* BeZnGe$_2$As$_4$ in No. 82: PBEsol V/N 20.9 Å³ per atom
* Mg2GeO4 in I-42m: PBEsol elastic constant C$_{33}$ 82.02 GPa, elastic constant C$_{44}$ 42.90 GPa, ν$_{VRH}$ 0.344, aggregate compressional wave velocity V$_P$ 6.025 km/s, speed of sound (shear waves, polycrystal) 2.936 km/s, elastic-constant Debye temperature T$_D$ 413.3 K [observed: Mg2GeO4 (olivine structure, Pnma): longitudinal speed of sound 7.4 km/s (polycrystal, bulk density 4.028 g/cm3), transverse speed of sound 4.22 km/s (polycrystal, bulk density 3.97 g/cm3)]